First-principles data

When W at the bcc Mo Σ13 (510)[001] symmetric tilt boundary (areal solute density 1/0.76 nm⁻²) is calculated with RPBE (remark: only its sign in r2SCAN was checked against measurements), the solute-induced change in the work of separation per solute atom in the Rice-Wang model, lowest-energy site on either fracture surface (negative = embrittling) is -0.03 eV.

When Hf(MeCp)2Me(OMe) adsorbed on amorphous Si2N2O with 1.7 NH2, 3.4 OH and 3.4 NH per nm² (molecularly adsorbed at 0.85 per nm²) is calculated with HSE06-D3//r2SCAN+rVV10 (remark: not checked against measurements; one small patch, and a learned potential made the glass; the surface is metastable, as it has a lower form), the ΔE_ads (negative means binding) is -1.23 eV.